rev-vdW-DF2 predicts that subsurface interstitial B under the Rh(111) surface (1.8 B atoms/nm², most stable site up to 2.15 Å deep) (remark: this method missed its lab check on pure metals) has a B absorption energy E_abs referenced to gas-phase BH₃ − 3/2 H₂ (negative values are exothermic) of -1.55 eV and a ΔE relative to on-surface B of -0.25 eV.